Computed values

formula; symmetry; system; method; remark; ω_max(Γ) [1/cm]
AlGaIn₂Se₄; C2, #5; -; DFT-r2SCAN; without LO-TO splitting; 362
NOClF4; I4cm; at 3 GPa; HSE06+D3; without LO-TO splitting; 2448
Ba3Sb2O8; R-3m; +2.4% biaxial strain in the (0001) plane; PET-OMat-S (machine-learned potential); without LO-TO splitting; 754
CdMgP₄Sn₂; I4̄, #82; -; DFT-r2SCAN; without LO-TO splitting; 363